## O(2×2)/Ru(0001) surface with hcp-site O at 1/4 ML coverage, Mo atom (bonded to 5 Cl, and to O of the surface) of intact adsorbed MoCl5, adsorbed at an areal density of 0.99/nm²
r2SCAN ΔSCF on r2SCAN+rVV10 geometries results
remark: its lab check passed, but had no case like this; its calibration, in a metal, may not carry over; at best metastable, as a reacted form is lower; about the mean of a spin-split line; less sure for a transition metal in a compound
core-level Mo 3d5/2 binding energy (from the Fermi level, calibrated to one measured line): 228.67 eV

## the gas-phase dissociation CoBr3⁻ → CoBr2 + Br⁻
ωB97M-V//ωB97X-D3(BJ) results
remark: not checked against measurements
dissociation energy at 0 K: 2.45 eV

## gaseous YCl3(SMe2), name: trichloro(dimethyl sulfide)yttrium
ωB97X-D3(BJ) results
zero-point energy: 2.211 eV

## the reaction NH3* + O* → NH2* + OH* on N-terminated ε-TaN(10-11)
r2SCAN+rVV10//rev-vdW-DF2 results
remark: not checked against measurements
reaction energy (each species adsorbed separately): -0.16 eV

## α-cristobalite SiO$_2$(101) surface with 4.9 single silanol groups per nm², C atom (in C7H19HfN2O; bonded to 3 H and C; one of 2 alike) of the adsorbed product of the step O-Hf(NEtMe)3* + MeOH → O-Hf(NEtMe)2(OMe)* + HNEtMe (earlier: Hf(NEtMe)4 binds at O-H and loses NEtMe as HNEtMe), adsorbed at an areal density of 0.61/nm²
HSE06 ΔSCF on r2SCAN+rVV10 geometries results
remark: not checked against measurements; the product may have lower forms
core-level C 1s binding-energy shift (relative to C bonded to 3 H and C in gaseous Hf(NEtMe)4): -0.46 eV

## a single Ru adatom on Cu(100)
GGA-PBEsol results
remark: the same calculation in r2SCAN+rVV10 missed its lab check on barriers
hopping diffusion barrier in the easiest direction: 0.930 eV
barrier for exchange with a surface atom: 0.704 eV

## a-Al$_2$O$_3$/ML-MoS$_2$, Al atom (bonded to 1 F at 1.66 Å and 3 O at 1.74 to 1.81 Å; bonded to the added F; 1.9 Å into the amorphous Al2O3 from the interface) at an O dangling bond (backed by one Al) with F in place of the O (charge 0; 0.8 Å into the amorphous Al2O3 from the interface) in a stack
HSE06 on HSE06+D3(BJ) geometries results
remark: one small model of the interface
intrinsic-atomic-orbital (IAO) charge of Al (ground state): 1.43 e

## isolated Mg⁰–Bi⁰ atom pair, energies in the center-of-mass system, collision at zero impact parameter, lowest state found
scalar-relativistic PBE0 results
remark: not checked against measurements; lacks spin-orbit coupling, which matters here
distance of closest approach (at 1 eV): 2.177 Å
distance of closest approach (at 3 eV): 1.975 Å
distance of closest approach (at 10 eV): 1.679 Å
distance of closest approach (at 30 eV): 1.374 Å
distance of closest approach (at 100 eV): 1.064 Å

## reactant complex of the gas-phase abstraction Ir(EtCp)(cod) + H → Ir(cyclo[C(CH2CH2)CHCHCHCH])(cod) + H2, doublet; cod: 1,5-cyclooctadiene
ωB97M-V//ωB97X-D3(BJ) results
remark: not checked against measurements
enthalpy at 298 K relative to the separated reactants: 0.7 kJ/mol

## V_O in a-In-Ga-Zn-O (In:Ga:Zn = 4:1:1), simulation cell of 174 atoms, sample ID 3, Fermi level at the conduction band bottom, energies vs. ½O$_2$
HISS results
remark: a learned potential made the glass; not checked against measurements
lowest formation energy plus long-range migration barrier (charge +2): 4.00 eV

## isolated W atom on suspended single-layer h-BN containing a hexavacancy whose 6 edge atoms are each passivated by one H
HSE06+rVV10 on r2SCAN+rVV10 geometries results
remark: the same calculation in r2SCAN+rVV10 missed its lab check; the top is a crossing of two electronic states
energy relative to the free atom (at the transition state for passing through): -0.13 eV
energy relative to an adatom on the pristine sheet (at the transition state for passing through): 0.19 eV

## AlCp adsorbed on Al/Co-terminated CoAl(110)
detailed balance with unit sticking on RPBE//rev-vdW-DF2 results
remark: the same calculation in rev-vdW-DF2 missed its lab check on binding energies
log10 of the desorption rate constant in s⁻¹ (200 °C): -7.5
log10 of the desorption rate constant in s⁻¹ (300 °C): -3.4
log10 of the desorption rate constant in s⁻¹ (400 °C): -0.5